First-principles data

Task: estimate the PBE0 result for AgLiO4W [I-4].
Answer: theoretical band gap E_g 5.01 eV

Q: What does DD-r2SCANH give for lead(II) oxide [P6_3mc]?
A: The theoretical band gap E_g is 2.78 eV.
Experiment gives PbO (phase not stated) a band gap of 2.8 eV.

Task: estimate the HSE06+D3(BJ) result for HfS6Zr2 [P-31m] (using the HfTi2S6 cell parameters).
Answer: theoretical band gap E_g 1.09 eV

Q: What does r²SCAN give for NbTa2W5 [Cmmm]?
A: The E_f is -0.08 eV per atom.

Q: What does r²SCAN give for MoCo4Al5 [P4/mmm] (-2.4% biaxial strain in the (001) plane)?
A: The strain along the (001) plane normal is 3.924 %.

Task: estimate the mTASK result for Al4In2PSb5 [Cm] ((001)-plane biaxial strain: -1.2%).
Answer: theoretical smallest direct gap 1.309 eV

Q: What does PBEsol give for AlCo4Cu3 [Cm]?
A: The average DOS within approximately ±0.2 eV of the Fermi level is 0.996 states/eV per atom, the spin polarization near E_F is -58.22 % and the largest local magnetic moment (spin contribution) is 1.477 Bohr magnetons.

Task: estimate the v2-sregTM result for Rh5Ni2 [I4/mmm] (at 6 GPa).
Answer: average DOS within approximately ±0.2 eV of the Fermi level 1.423 states/eV per atom, spin polarization near E_F -11.83 % and largest local magnetic moment (spin contribution) 0.460 Bohr magnetons

Task: estimate the PBEsol result for PtSnU [F-43m].
Answer: K_0 127 GPa

Task: estimate the r²SCAN result for Li2MgSnTe4 [I-4].
Answer: atomic volume 33.0 Å³/atom

Task: estimate the OFR2 result for MnNi6Zn [P-6m2] (remark: doubtful: it includes the strain energy of another functional's geometry).
Answer: E_f -0.10 eV per atom

Task: estimate the M06-SX result for Mo3S2Te6Ti [P3m1].
Answer: theoretical band gap E_g 0.00 eV